- Zr diffusion along the coincidence interface of Cu(111) with C-terminated 3C-SiC(-1-1-1), coincidence-site match of 13:9 surface cells, θ = 13.9°, SiC strain -1.4%, -1.4%: r2SCAN meta-GGA (remark: this method missed its lab check; an idealized interface) migration barrier of the pair of substitutional Zr and a vacancy on Cu sites (along [-101]) 1.55 eV, migration barrier of the pair of substitutional Zr and a vacancy on Cu sites (along [1-21]) 1.55 eV